Simulation summary

1. Bi3AsSe2 in C2/c, neutral vacant bismuth site (Va_{Bi}) (site 2 of 2), 36-atom cell, μ_i = μ_i(pure element): PBEsol defect formation energy -0.06 eV
2. ScIn2AlN4 in Amm2, neutral interstitial indium (In_{i}), 32-atom cell, μ_i = μ_i(pure element): LDA (remark: doubtful: it includes the strain energy of another functional's geometry) defect formation energy 4.67 eV
3. Cd4Zn4S5Te3 in P3m1, neutral vacant tellurium site (Va_{Te}) (next to 4 Zn), 48-atom cell, μ_i = μ_i(pure element): WC (remark: doubtful: it includes the strain energy of another functional's geometry) defect formation energy 3.11 eV
4. Y2Ir4CuP3 in P-4m2, neutral vacant yttrium site (Va_{Y}), 40-atom cell, μ_i = μ_i(pure element): r²SCAN+SOC (remark: doubtful: it includes the strain energy of another functional's geometry) defect formation energy 4.29 eV
5. Sc3AlO in Pm-3m, neutral aluminum-on-scandium antisite defect (Al_{Sc}), 40-atom cell, μ_i = μ_i(pure element): PET-OMat-S (machine-learned potential) defect formation energy 1.74 eV
6. MgAg2SiS4 in I-42m, neutral silver-on-magnesium antisite defect (Ag_{Mg}), 32-atom cell, μ_i = μ_i(pure element): LDA (remark: doubtful: it includes the strain energy of another functional's geometry) defect formation energy 2.75 eV
7. ordered In0.25Al0.75As in I2_12_12_1, neutral lithium in an interstitial position (Li_{i}), 32-atom cell, μ_i = μ_i(pure element): PBEsol defect formation energy 0.19 eV
8. Cu6Zn6In in C2/m, neutral Zn vacancy (site 1 of 3), 26-atom cell, from the pure elements: HSE06 (remark: doubtful: it includes the strain energy of another functional's geometry) defect formation energy 0.77 eV
9. MoPd2 in I4/mmm, neutral O interstitial, 27-atom cell, Pd-rich: HSE06 (remark: doubtful: it includes the strain energy of another functional's geometry) defect formation energy -0.49 eV
10. SrCuBiS3 in Cmcm, neutral vacant bismuth site (Va_{Bi}), 36-atom cell, μ_i = μ_i(pure element): HSE06 (remark: doubtful: it includes the strain energy of another functional's geometry) defect formation energy 3.57 eV
11. ZnAl2SnO6 in R3, neutral vacant aluminum site (Va_{Al}) (site 1 of 2), 40-atom cell, μ_i = μ_i(pure element): r2SCAN defect formation energy 12.22 eV
12. Sc4ZrO in P-1, neutral interstitial zirconium (Zr_{i}), 36-atom cell, μ_i = μ_i(pure element): LDA (remark: doubtful: it includes the strain energy of another functional's geometry) defect formation energy 1.22 eV
13. ordered ZnS0.75Te0.25 in R3m, neutral vacant sulfur site (Va_{S}) (site 1 of 3), 32-atom cell, μ_i = μ_i(pure element): PBEsol defect formation energy 3.71 eV
14. Co3Sn2 in R-3m, neutral Co-on-Sn antisite (6-fold site), 30-atom cell, Co-rich: r2SCAN defect formation energy 1.22 eV
15. GdCo2Si2 in I4/mmm, neutral cobalt-on-gadolinium antisite defect (Co_{Gd}), 40-atom cell, μ_i = μ_i(pure element): PET-OMat-S (machine-learned potential) defect formation energy 3.61 eV
16. Ta5W3 in P4/mmm, neutral W-on-Ta antisite (site 2 of 3), 32-atom cell, Ta-rich: r²SCAN+rVV10 defect formation energy 0.09 eV
17. Ba3Ti2MnO9 in P-3m1, neutral Li interstitial, 45-atom cell, from the pure elements: AM05 (remark: doubtful: it includes the strain energy of another functional's geometry) defect formation energy 0.26 eV
18. InGa3NAs3 in Pm, neutral vacant indium site (Va_{In}), 32-atom cell, μ_i = μ_i(pure element): PBEsol defect formation energy 2.11 eV
19. Mg3Y2Co2 in Cmmm, neutral Y-on-Co antisite, 35-atom cell, from the pure elements: GAM (remark: doubtful: it includes the strain energy of another functional's geometry) defect formation energy 0.44 eV
20. HfSn2GeO8 in Cm, neutral vacant oxygen site (Va_{O}) (site 6 of 8), 36-atom cell, μ_i = μ_i(pure element): r²SCAN+rVV10 (remark: doubtful: it includes the strain energy of another functional's geometry) defect formation energy 5.50 eV
21. Ba3SrMg8 in P3m1, neutral Sr-on-Ba antisite (next to 1 Ba, 12 Mg and 3 Sr), 36-atom cell, from the pure elements: r2SCAN defect formation energy -0.03 eV
22. Y2SiMoO8 in C2, neutral interstitial molybdenum (Mo_{i}), 24-atom cell, μ_i = μ_i(pure element): LAK (remark: doubtful: it includes the strain energy of another functional's geometry) defect formation energy 3.60 eV
23. Pt2CuAl in Pmmm, neutral vacant copper site (Va_{Cu}), 32-atom cell, μ_i = μ_i(pure element): r²SCAN+SOC (remark: doubtful: it includes the strain energy of another functional's geometry) defect formation energy 0.95 eV
24. MoSSe in Pmma, neutral sulfur-on-selenium antisite defect (S_{Se}), 24-atom cell, μ_i = μ_i(pure element): PET-MAD-S 1.6+D3(BJ) (machine-learned potential) defect formation energy -0.46 eV
25. CaPd2Sn in Pmmn, neutral vacant palladium site (Va_{Pd}), 32-atom cell, μ_i = μ_i(pure element): optB88-vdW (remark: doubtful: it includes the strain energy of another functional's geometry) defect formation energy 0.95 eV
26. CaCu6Sb4 in P3, neutral vacant antimony site (Va_{Sb}) (7-fold site), 33-atom cell, μ_i = μ_i(pure element): PBEsol defect formation energy 0.90 eV
27. Mg2Pb5Se7 in P-1, neutral vacant selenium site (Va_{Se}) (site 4 of 4), 28-atom cell, μ_i = μ_i(pure element): r²SCAN+rVV10 defect formation energy 2.90 eV
28. Cs2TiSb2 in Ibam, neutral vacant antimony site (Va_{Sb}), 30-atom cell, μ_i = μ_i(pure element): TM (remark: doubtful: it includes the strain energy of another functional's geometry) defect formation energy 2.80 eV
29. Ti3V3C5N in P4/mmm, neutral vacant vanadium site (Va_{V}) (next to 6 C), 48-atom cell, μ_i = μ_i(pure element): r2SCAN (remark: doubtful: the cell's symmetry or starting geometry may have kept it from a lower structure) defect formation energy 5.86 eV
30. HfNi6Sb in P4/mmm, neutral Ni vacancy (next to 8 Ni and 4 Sb), 32-atom cell, from the pure elements: PBEsol defect formation energy 0.84 eV
31. Ga4Al4As7Sb in Cm, neutral Al vacancy (site 1 of 4), 32-atom cell, from the pure elements: HSE06 (remark: doubtful: it includes the strain energy of another functional's geometry) defect formation energy 4.63 eV
32. Ca2Ni4InSb3 in P-4m2, neutral vacant calcium site (Va_{Ca}), 30-atom cell, μ_i = μ_i(pure element): HSE06 (remark: doubtful: it includes the strain energy of another functional's geometry) defect formation energy 3.33 eV